formula & method & remark & log10 of the forward rate constant in s⁻¹ (200 °C) & log10 of the forward rate constant in s⁻¹ (300 °C) & log10 of the forward rate constant in s⁻¹ (400 °C) & log10 of the backward rate constant in s⁻¹ (300 °C, per site at unit coverages) & log10 of the reaction probability per collision from the gas (300 °C) \\
\hline
the reaction CH3CCH* → CH3CC* + H* on Mo(111) & harmonic transition-state theory on optB88-vdW//rev-vdW-DF2 & the same calculation in rev-vdW-DF2 missed its lab check on barriers & 8.3 & 9.2 & 9.8 & 5.0 & 0.0 \\
loss of one F ligand from Al(CH3CH(CH2)CH3)F2* to form Al(CH3CH(CH2)CH3)F* and F* on Al3Ti(110) with Al termination & harmonic transition-state theory on optB88-vdW//rev-vdW-DF2 & the same calculation in rev-vdW-DF2 missed its lab check on barriers & 6.5 & 7.7 & 8.5 & 11.5 & 0.0 \\